DFT results

orthorhombic BaGa₂Se₂Te₂ (space group Cccm, #66), V_Te⁰ defect, 42-atom supercell, elemental reference states; GAM (remark: doubtful: it includes the strain energy of another functional's geometry); energy of formation 1.64 eV
monoclinic K₂AuAsS₄ (space group P2₁/m, #11), V_K⁰ defect (11-fold site), 32-atom supercell, elemental reference states; r2SCAN; energy of formation 4.10 eV
tetragonal Mg₁₂AuIn₃ (space group P4/mmm, #123), V_Mg⁰ defect (site 5 of 5), 32-atom supercell, elemental reference states; mBEEF (remark: doubtful: it includes the strain energy of another functional's geometry); energy of formation 0.78 eV
rhombohedral Ca₃Au₄Sn (space group R-3m, #166), V_Ca⁰ defect (8-fold site), 32-atom supercell, elemental reference states; r2SCAN; energy of formation 2.33 eV
orthorhombic TaMoS₃Te (space group Imm2, #44), Mo_Te⁰ defect, 24-atom supercell, elemental reference states; vdW-DF2 (remark: doubtful: it includes the strain energy of another functional's geometry); energy of formation 1.60 eV
orthorhombic Ga₃Al₂P₄Sb (space group Imm2, #44), Ga_Al⁰ defect (next to 2 P and 2 Sb), 50-atom supercell, elemental reference states; LDA (remark: doubtful: it includes the strain energy of another functional's geometry); energy of formation 0.25 eV
Y8SbAs3Te4 (space group R-3m), neutral Sb-on-Y antisite (next to 3 As and 3 Te), 32-atom cell, from the pure elements; r2SCAN; energy of formation 3.82 eV
rhombohedral K₅AuBi₂ (space group R-3m, #166), K_Au⁰ defect, 32-atom supercell, elemental reference states; HSE06 (remark: doubtful: it includes the strain energy of another functional's geometry); energy of formation 1.59 eV
Ca2Au8Sn (space group P-1), neutral Au vacancy (next to 4 Au and 2 Sn), 33-atom cell, from the pure elements; r2SCAN (remark: doubtful: it includes the strain energy of another functional's geometry); energy of formation 0.95 eV
Pd2Te3 (space group R-3), neutral N interstitial, 40-atom cell, Pd-rich; PBEsol (remark: doubtful); energy of formation 2.58 eV
orthorhombic Mg₂YAg (space group Cmcm, #63), Ag_Mg⁰ defect, 32-atom supercell, elemental reference states; HSE06 (remark: doubtful: it includes the strain energy of another functional's geometry); energy of formation -0.04 eV
Mo4S5Te3 (space group Pm), neutral S interstitial, 24-atom cell, from the pure elements; r2SCAN+D3(BJ); energy of formation 0.75 eV